Computed values

r2SCAN shifted to the HSE06 gap predicts that AgAsO3 (R-3, #148) has a refractive index at 589 nm (across c) of 2.08 and a refractive index at 589 nm (along c) of 2.11.
r2SCAN+rVV10 shifted to the HSE06 gap predicts that C8H8ClCuN2 (P-1, #2) has a refractive index at 589 nm (at 21° from a) of 1.58, a refractive index at 589 nm (at 29° from b) of 1.88 and a refractive index at 589 nm (at 47° from c) of 1.99.
r2SCAN+rVV10 shifted to the HSE06 gap gives CuH2C10O4F12 (P-1, #2) a refractive index at 589 nm (at 43° from b) of 1.43, a refractive index at 589 nm (at 34° from c) of 1.68 and a refractive index at 589 nm (at 47° from a) of 1.74.
r2SCAN shifted to the HSE06 gap predicts that Ta12WO33 (C2, #5) has a refractive index at 589 nm (along b) of 2.08, a refractive index at 589 nm (at 21° from a) of 2.11 and a refractive index at 589 nm (at 55° from c) of 2.15.
r2SCAN shifted to the HSE06 gap gives Ba2RuO5(OH) (Cm, #8) a refractive index at 589 nm (at 5° from a) of 2.22, a refractive index at 589 nm (along b) of 2.57 and a refractive index at 589 nm (nearly perpendicular to the ab plane) of 2.58.
r2SCAN shifted to the HSE06 gap gives La2HfO5 (Cmcm) a refractive index at 589 nm (along a) of 1.91, a refractive index at 589 nm (along b) of 1.95 and a refractive index at 589 nm (along c) of 1.93.
r2SCAN+rVV10 shifted to the HSE06 gap gives K2B2S5 (Pnma, #62) a refractive index at 589 nm (along a) of 2.07, a refractive index at 589 nm (along b) of 1.72 and a refractive index at 589 nm (along c) of 2.20.
r2SCAN+rVV10 shifted to the HSE06 gap predicts that C14H8AuFeN7 (C2/m, #12) has a refractive index at 589 nm (along c) of 2.02, a refractive index at 589 nm (along b) of 2.07 and a refractive index at 589 nm (perpendicular to the bc plane) of 2.32.
r2SCAN+rVV10 shifted to the HSE06 gap gives NaCrP2Se6 (C2, #5) a refractive index at 589 nm (perpendicular to the ab plane) of 2.75, a refractive index at 589 nm (along a) of 3.23 and a refractive index at 589 nm (along b) of 3.26.
r2SCAN shifted to the HSE06 gap predicts that Li2Ti6O13 (C2/m, #12) has a refractive index at 589 nm (at 3° from a) of 2.11, a refractive index at 589 nm (along b) of 2.11 and a refractive index at 589 nm (nearly perpendicular to the ab plane) of 2.21.
r2SCAN+U+rVV10 shifted to the HSE06 gap gives Co(OH)2 (C2/m, #12) a refractive index at 589 nm (at 25° from c) of 1.76, a refractive index at 589 nm (at 26° from a) of 1.78 and a refractive index at 589 nm (along b) of 1.79.
r2SCAN+rVV10 shifted to the HSE06 gap predicts that weissbergite (TlSbS2) has a refractive index at 589 nm (at 13° from b) of 3.34, a refractive index at 589 nm (nearly perpendicular to the bc plane) of 3.53 and a refractive index at 589 nm (along c) of 4.13.
r2SCAN+rVV10 shifted to the HSE06 gap predicts that PbHgPuBr6 (P312) has a refractive index at 589 nm (across c) of 1.87 and a refractive index at 589 nm (along c) of 1.79.
r2SCAN+rVV10 shifted to the HSE06 gap predicts that C18H8O2S2 (P21/c, #14) has a refractive index at 589 nm (at 29° from c) of 1.96, a refractive index at 589 nm (along b) of 2.29 and a refractive index at 589 nm (at 37° from a) of 3.52.
r2SCAN shifted to the HSE06 gap gives SrTc2O8 (R-3, #148) a refractive index at 589 nm (across c) of 2.08 and a refractive index at 589 nm (along c) of 2.05.
r2SCAN+rVV10 shifted to the HSE06 gap gives AlC4N2H4Br3 (C2/c, #15) a refractive index at 589 nm (at 34° from c) of 1.84, a refractive index at 589 nm (along b) of 1.87 and a refractive index at 589 nm (at 47° from a) of 1.91.
r2SCAN shifted to the HSE06 gap gives orthorhombic MgSiN2 (Pna21, #33) a refractive index at 589 nm (along a) of 2.00, a refractive index at 589 nm (along b) of 1.99 and a refractive index at 589 nm (along c) of 2.01.
r2SCAN shifted to the HSE06 gap predicts that CoInTiS3 (P21/m, #11) has a refractive index at 589 nm (at 10° from a) of 3.38, a refractive index at 589 nm (along b) of 3.79 and a refractive index at 589 nm (at 36° from c) of 4.77.
r2SCAN+rVV10 shifted to the HSE06 gap predicts that Pb(AsF6)F (P-1, #2) has a refractive index at 589 nm (at 24° from b) of 1.63, a refractive index at 589 nm (at 56° from c) of 1.65 and a refractive index at 589 nm (at 27° from a) of 1.65.
r2SCAN+rVV10 shifted to the HSE06 gap gives Rb2CdP2Se6 (P21/c, #14) a refractive index at 589 nm (nearly perpendicular to the ab plane) of 2.36, a refractive index at 589 nm (along b) of 2.48 and a refractive index at 589 nm (at 3° from a) of 2.55.
r2SCAN+rVV10 shifted to the HSE06 gap predicts that Sr2ThS4 (Pbam, #55) has a refractive index at 589 nm (along a) of 2.32, a refractive index at 589 nm (along b) of 2.32 and a refractive index at 589 nm (along c) of 2.36.
r2SCAN shifted to the HSE06 gap predicts that Li3Rh2IrO6 (C2/m) has a refractive index at 589 nm (perpendicular to the ab plane) of 2.27, a refractive index at 589 nm (along b) of 2.68 and a refractive index at 589 nm (along a) of 2.68.
r2SCAN+rVV10 shifted to the HSE06 gap gives ZrSnS3 (P21/m, #11) a refractive index at 589 nm (at 4° from c) of 2.95, a refractive index at 589 nm (along b) of 3.70 and a refractive index at 589 nm (nearly perpendicular to the bc plane) of 5.22.
r2SCAN shifted to the HSE06 gap+SOC predicts that KBi2SbO6 (R3, #146) has a refractive index at 589 nm (across c) of 2.43 and a refractive index at 589 nm (along c) of 2.34.
r2SCAN+rVV10 shifted to the HSE06 gap predicts that CsYCuCl5 (C2/c) has a refractive index at 589 nm (at 29° from c) of 1.73, a refractive index at 589 nm (at 49° from a) of 1.78 and a refractive index at 589 nm (along b) of 1.79.
r2SCAN shifted to the HSE06 gap gives Ag2CdGaF8 (P2/m, #10) a refractive index at 589 nm (along b) of 1.11, a refractive index at 589 nm (at 29° from a) of 1.55 and a refractive index at 589 nm (at 33° from c) of 1.70.
r2SCAN shifted to the HSE06 gap gives Rb3Pm2DyO6 (C2/m, #12) a refractive index at 589 nm (perpendicular to the ab plane) of 1.82, a refractive index at 589 nm (along a) of 1.90 and a refractive index at 589 nm (along b) of 1.90.
r2SCAN shifted to the HSE06 gap predicts that LaHTe (P-6m2, #187) has a refractive index at 589 nm (across c) of 3.04 and a refractive index at 589 nm (along c) of 3.19.
r2SCAN shifted to the HSE06 gap predicts that Cs2CuF4 (Cmce, #64) has a refractive index at 589 nm (along a) of 1.52, a refractive index at 589 nm (along b) of 1.54 and a refractive index at 589 nm (along c) of 1.54.
r2SCAN shifted to the HSE06 gap gives Sr3CuNb2O9 (C2/m) a refractive index at 589 nm (at 36° from a) of 1.99, a refractive index at 589 nm (at 40° from c) of 2.04 and a refractive index at 589 nm (at 9° from b) of 2.06.
r2SCAN+U shifted to the HSE06 gap predicts that Cr2PaMoO8 (C2) has a refractive index at 589 nm (at 5° from c) of 2.64, a refractive index at 589 nm (along b) of 2.64 and a refractive index at 589 nm (nearly perpendicular to the bc plane) of 2.78.
r2SCAN+rVV10 shifted to the HSE06 gap gives AgSbSe2 (C2/c) a refractive index at 589 nm (at 6° from a) of 4.33, a refractive index at 589 nm (along b) of 4.68 and a refractive index at 589 nm (nearly perpendicular to the ab plane) of 5.51.